Computed values

crystal  space group  case  lab value  functional  remark  result
LaNiCuSi2  -  (100) slab, about 8 Å thick (on the ordered crystal's own axes), with Zn for the outermost Cu  -  PBEsol  -  calculated VBM–CBM gap 0.00 eV
niobia (Nb2O5)  Pmmn  -  Nb2O5 (high-temperature form, P2/m): formation enthalpy -454 kcal/mol, or -2.812 eV/atom (298 K)  PBEsol  doubtful: it includes the strain energy of another functional's geometry  formation energy -2.66 eV atom⁻¹
CaMg3Zn  P2_1/m  -  -  r2SCAN  -  electronic density of states near the Fermi level (within about 0.2 eV) 0.478 states/eV per atom
W2SnS4Se2  -  neutral Sn(Se) defect (8-fold site) in a sheet, 27-atom cell  -  PBEsol  doubtful  ionisation energy 5.18 eV
ordered Hf0.5Zr0.5TaSe4  Cm  Nb(Ta) defect (site 2 of 2), 1 in 4  -  rVV10  -  substitutional energy -0.14 eV
Cs2HfBrI5  I4mm  neutral I(Hf) defect, 36-atom cell  -  DD-r2SCANH  doubtful  calculated largest spacing between adjacent energy levels near the Fermi level 1.967 eV
InGa4Al  C2/m  (100) surface, 13.5 Å film  -  mBEEF  doubtful  workfunction 4.15 eV
ordered Ba1.5Ca0.5SnSb2  C2  -  -  r2SCAN  -  electronic density of states near the Fermi level (within about 0.4 eV) 0.385 states/eV per atom